Computed values

crystal & space group & case & method & remark & result \\
\hline
VRu$_{2}$Zn & P4/mmm & -1.5% uniaxial strain parallel to [110] & PBEsol & doubtful: differences from other cells or methods may come from unequal k-meshes, smearings or other settings & lowest optical phonon at the zone centre (negative if imaginary) -44.19 cm⁻¹ \\
InGa3P2Sb2 & P3m1 & - & PBEsol & - & lowest optical phonon at the zone centre (negative if imaginary) 36.21 cm⁻¹ \\
hexagonal LiO & P63/mmc & -1.5% uniaxial strain along [11-20] & PBEsol & - & lowest optical phonon at the zone centre (negative if imaginary) 131.5 cm⁻¹; lattice thermal conductivity across the c axis at 300 K 7.154 W/(m K) \\
ScGeIO6 & P312 & on the lattice of ScPbIO6 & r2SCAN & - & lowest optical phonon at the zone centre (negative if imaginary) -173.8 cm⁻¹ \\